{"formula": "TiN", "case": "under uniaxial strain of -0.75% in the [110] direction", "xc": "WC", "density of states within about 0.2 eV of the Fermi level [states/eV per atom]": 0.402, "mean Fermi velocity [10⁵ m/s]": 7.307}
{"formula": "Pb2ZrHfO6", "sg": "P4mm", "xc": "MACE-MPA-0 (machine-learned potential)", "volume [Å³ per atom]": 14.9}